Ge(001)-(2×1):H, neutral Bi atom on Ge's site, 1.28 nm² cell by r2SCAN+rVV10 (remark: this method missed its lab check; includes a rearrangement of the surface) → segregation energy from layer 9 to the surface layer, negative if favorable -0.33 eV
amorphous SiO2 surface with an OH density of 4.1 nm⁻², reaction O-H* + O-GeI3* → (O)2GeI2* + HI (later ligand exchange; following O-H* + GeI4 → O-GeI3* + HI; the grafted Ge is bonded to one O of the surface), 1.45 nm² cell by ωB97M-V//r2SCAN+rVV10 with a CCSD(T) cluster correction (remark: not checked against measurements; one patch of a glass that a learned potential made) → energy change of reaction, final state = separated products 0.99 eV, reaction energy ΔE before by-product desorption, products adsorbed 0.63 eV, desorption energy of the gaseous product 0.35 eV